Computed values

r2SCAN gives Th2Zr3Si4 (P41212, No. 92) a V/N of 21 Å³/atom.

r2SCAN gives CuBe3S4 (I-42m, No. 121) a magnetic moment of 0.0 Bohr magnetons per atom.

the study of a defect (r²SCAN+rVV10, along one configuration coordinate) predicts that Li substituting for Mg in ordered Mg0.8Cd0.2Se (P3m1, No. 156) has a Huang–Rhys parameter S of the defect center of 31.7 and a room-temperature linewidth of the acceptor emission band of 0.539 eV.

r2SCAN gives YIrO4 (P2/c, No. 13) a maximum local moment m_max of 0.72 Bohr magnetons, a μ0M of 0.00 T, an abs(P(EF)) of 0.00 % and a magnetic energy difference ΔE = E_other − EFM (lowest-energy other order) of -25 meV per magnetic atom.